1:2 ordered perovskite Ba3MgNb2O9 (10-12) on a rhombohedral MoS2 (0001) substrate, fit 2 was studied in r2SCAN+rVV10 with HSE06 band edges, where its VBO (film − the substrate) equals -1.50 eV and its CBO (film − the substrate) equals 1.35 eV.
orthorhombic LiC (112) on a tetragonal AlInP2 (100) [zincblende (110)] substrate, fit 3 was studied in r2SCAN+rVV10 with HSE06 band edges, where its VBO (film − the substrate) equals -2.73 eV and its CBO (film − the substrate) equals -0.270 eV.